First-principles data

compound & space group & functional & remark & heat of formation [eV/atom] & lab value \\
\hline
chalcopyrite ZnSnN2 & I-42d & HSE06 & - & 0.03 & - \\
Al1 Ga1 In2 N3 Sb1 & No. 6 & r2SCAN+SOC & - & -0.18 & - \\
NaLaOsH6 & F-43m & PBEsol+D3(BJ) & - & -0.54 & - \\
Co-Pt-Al compound CoPtAl$_2$ & No. 4 & PET-OMat-S (machine-learned potential) & - & -0.73 & - \\
La1 N1 Pd1 Si1 & No. 129 & r2SCAN & - & -1.26 & - \\
cesium strontium tin selenide Cs$_2$SrSn$_2$Se$_4$ & No. 12 & r2SCAN & - & -1.26 & - \\
Zr4RuPd & P4/mmm & PBEsol & - & -0.45 & - \\
As3 Cs4 Mg2 P1 Zn2 & No. 42 & r2SCAN & - & -0.68 & - \\
Y3CuSi2Al3 & P-62m & BLYP & - & -0.61 & - \\
potassium zirconium tantalum oxide K$_2$ZrTaO$_6$ & No. 225 & MS2 & - & -2.70 & - \\
TlBiO4 & Cmmm & HSE06 & doubtful: the cells may differ in a second way, such as a distortion that only some of them made, so their differences needn't come from the stated change & -0.62 & - \\
F1 Nb1 O4 Zr1 & No. 17 & PBEsol & - & -3.12 & - \\
barium strontium oxide Ba$_2$SrO$_3$ & No. 71 & LDA & - & -2.85 & - \\
barium iron carbide BaFe$_2$C$_2$ & No. 139 & MS1 & - & 0.14 & - \\
Pb4 S3 Se1 Sn1 Te1 & No. 44 & r2SCAN & - & -0.56 & - \\
ordered PdAl$_{0.5}$Ga$_{0.5}$ & No. 123 & PBEsol & - & -0.74 & - \\
Bi1 F5 N2 & No. 71 & r2SCAN+D3(BJ) & - & -1.46 & - \\
C3 Ge1 Si1 Sn5 & No. 8 & LAK & doubtful: it includes the strain energy of another functional's geometry & 0.75 & - \\
C1 Ge1 Si10 & No. 156 & r2SCAN & - & 0.17 & - \\
delta-AuSn & - & optB86b-vdW & - & -0.18 & formation enthalpy -31 kJ/mol (nickel arsenide structure) \\
C1 Li1 O3 & No. 167 & r2SCAN & - & -1.45 & - \\
lead germanide PbGe$_3$ & No. 115 & LAK & - & 0.17 & - \\
gallium tantalum niobium oxide Ga$_2$TaNbO$_8$ & No. 8 & SevenNet-l3i5+D3(BJ) (machine-learned potential) & - & -2.36 & - \\
Mo2Zn & P-3m1 & HSE06 & - & 0.08 & - \\